Q: What does DFT-PBEsol give for the band of the Zn-O stretch of O bonded to Hf and Zn (the higher in wavenumber of 2 such; one mode per cell) at the reacting site after the step Hf-O-H* + ZnEt2 → Hf-O-ZnEt* + C2H6 (earlier: HfCl4 binds at O-H and loses Cl as HCl, then H2O replaces the grafted group's Cl with OH, releasing HCl (three times)) on α-cristobalite SiO2(101) with 4.9 single silanols per nm² (1.6 nm² cell) (remark: another conformer than in r2SCAN+rVV10; the product may have lower forms)?
A: The mean length of the stretching bonds is 1.847 Å.